DFT results

anti-CdI2-type Ti2O [P-3m1], (0001) plane strained biaxially by -1.5%; GFN1-xTB (tight binding); lowest optical phonon at the zone centre (negative if imaginary): 154.6 cm⁻¹
KLaFeBiO6 [F-43m], in the unit cell of KLaFeNbO6; DFT (PBEsol); mean distance to the nearest neighbour: 2.025 Å; mean distance from the Bi site to its 6 nearest neighbours: 2.040 Å
Mo4SSe5Te2 [P3m1], P3m1 order with 15% unlike pairs; PBE+D3(BJ); volume: 20 Å³ per atom
GeSi7C8 [Pm]; DFT (PBE); volume: 11 Å³ per atom
HfGeSi2O8 [Immm]; MACE-MPA-0 (machine-learned potential); shear modulus (Hill average): 140.3 GPa; Young's modulus (Hill average): 351.5 GPa; Poisson's ratio (Hill average): 0.253; longitudinal speed of sound in a polycrystal: 8.197 km/s; transverse speed of sound in a polycrystal: 4.715 km/s; elastic Debye temperature: 734.9 K
2H-WSe2 [P63/mmc], +2.4% biaxial strain in the (0001) plane, other dimensions held; PBE+D3(BJ); mean distance to the nearest neighbour: 2.550 Å; shortest distance from Se to its first shell of neighbours: 2.550 Å; longest distance from Se to its first shell of neighbours: 2.550 Å
Pb2BiNbO6 [Pmm2]; rVV10; volume: 17 Å³ per atom
Cd2Zn2S3Se [P3m1], uniaxially strained by +1.2% along [1-100]; PBE+D3; electron effective mass: 0.13 electron masses